Simulation summary

* ordered ZnS0.6Te0.4 (space group R3m), ε = -3% along [11-20], all other strain components zero: GGA-PBEsol energy difference ΔE with respect to the unstrained lattice 8.510 meV/atom, stress along the uniaxial loading direction (positive for tension) -3.467 GPa
* NbSi4Ti (space group F222), -3.6% equibiaxial strain in (010), other strain components zero: PET-OMat-S (machine-learned potential) energy difference ΔE with respect to the unstrained lattice 57.98 meV/atom, mean in-plane normal stress in the tension-positive convention -19.44 GPa
* ordered Cd0.5Zn0.5O (space group P3m1), +1% equibiaxial strain in (0001): GGA-PBE energy difference ΔE with respect to the unstrained lattice 1.144 meV/atom, mean in-plane normal stress in the tension-positive convention 1.353 GPa
* Co2Fe3Rh (space group Pmma), ε_[001] = +0.8%, uniaxial: MACE-MPA-0 (machine-learned potential) energy difference ΔE with respect to the unstrained lattice 0.350 meV/atom, stress along the uniaxial loading direction (positive for tension) 1.115 GPa